{"compound": "the gas-phase protolysis WCl3I3 + HI → WCl2I4 + HCl", "method": "PBE0-D3(BJ) on a saddle from the learned potential OrbMol-v2", "remark": "not checked against measurements; DFT didn't confirm this saddle", "electronic energy of the singlet transition state relative to the separated reactants [kJ mol⁻¹]": 78.8}
{"compound": "gas-phase proton-transfer reaction Ir(CH3O)F5 + CH3OH → Ir(CH3O)2F4 + HF", "method": "ωB97M-V on a saddle from the learned potential OrbMol-v2", "remark": "not checked against measurements; DFT didn't confirm this saddle; strong spin-orbit coupling is left out", "transition-state electronic energy relative to the separated reactants (quartet path, step 1 of 2) [kJ/mol]": 11.7}